{"compound": "sodium silver chloride (NaAg₄Cl₅)", "space_group": "I4/mmm, #139", "method": "r²SCAN+D4", "direction-averaged hole mass mh (harmonic mean) [m0]": 0.804}
{"compound": "ZnGeN₂", "space_group": "R3m, #160", "method": "rev-vdW-DF2", "heat of formation [eV/atom]": -0.15}
{"compound": "Li2Sr2PBi", "space_group": "P-6m2", "method": "PET-OMat-S (machine-learned potential)", "C44 [GPa]": 28.33, "ν_VRH": 0.196, "polycrystalline longitudinal sound velocity [km s⁻¹]": 3.937, "isotropic aggregate VS [km s⁻¹]": 2.421, "ΘD (elastic) [K]": 268.1}
{"compound": "tantalum manganese sulfide (TaMnS₄)", "space_group": "P2/m, #10", "method": "LDA", "D(E) averaged from about 0.4 eV below to about 0.4 eV above EF [states/eV per atom]": 0.586, "near-EF spin polarization [%]": -21.91, "maximum spin magnetic moment on a single atom [μ_B]": 2.666}
{"compound": "SrCaPt3Zn", "space_group": "R3m", "system": "at 5 GPa", "method": "HSE06", "D(E) averaged from about 0.2 eV below to about 0.2 eV above EF [states/eV per atom]": 0.225}
{"compound": "radium lead tungsten oxide (RaPbWO₆)", "space_group": "P312, #149", "method": "LDA", "effective mass of electrons [m0]": 0.42}
{"compound": "Sr₂AsBr", "space_group": "R-3m, #166", "system": "+3.6% (0001) biaxial strain, out-of-plane dimension fixed", "method": "mBEEF", "strain energy [meV atom⁻¹]": 18.96, "mean in-plane stress (negative in compression) [GPa]": 2.522}
{"compound": "In2Ga5P3As4", "space_group": "R3m", "method": "r²SCAN", "direction-averaged hole mass mh (harmonic mean) [m0]": 0.211}